Nb5Ge3B (P6_3/mcm, #193), r²SCAN geometry
functional: PBEsol + Boltzmann transport with a constant relaxation time
remark: the same calculation in r2SCAN missed its lab check on Hall coefficients for a constant mean free path; a component's sign depends on the scattering that is assumed
ordinary R_H (B ∥ a, B → 0, 295 K): -5.33 ×10⁻¹⁰ m³/C
weak-field ordinary Hall constant at 295 K for a c-axis field (positive if hole-like): -0.924 ×10⁻¹⁰ m³/C
low-field ordinary Hall constant at 295 K, averaged over field directions (positive if hole-like): -3.86 ×10⁻¹⁰ m³/C

CsCl-type MgLa, r²SCAN geometry
functional: r2SCAN with spin–orbit coupling + Boltzmann transport with a constant mean free path
remark: the same calculation in r2SCAN missed its lab check
low-field ordinary Hall constant at 295 K (positive if hole-like): -1.18 ×10⁻¹⁰ m³/C

cubic Laves phase Ir2La, r²SCAN geometry
functional: HSE06 + Boltzmann transport with a constant mean free path
remark: the same calculation in r2SCAN missed its lab check
low-field ordinary Hall constant at 295 K (positive if hole-like): -3.79 ×10⁻¹⁰ m³/C

Pb3Ba5 (I4/mcm, #140), r²SCAN geometry
functional: PBEsol + Boltzmann transport with a constant mean free path
remark: the same calculation in r2SCAN missed its lab check; the structure isn't fully relaxed; so anisotropic that a polycrystal's value can lie far from the mean
ordinary R_H (B ∥ a, B → 0, 295 K): -66.5 ×10⁻¹⁰ m³/C
weak-field ordinary Hall constant at 295 K for a c-axis field (positive if hole-like): 66.9 ×10⁻¹⁰ m³/C
low-field ordinary Hall constant at 295 K, averaged over field directions (positive if hole-like): -22.0 ×10⁻¹⁰ m³/C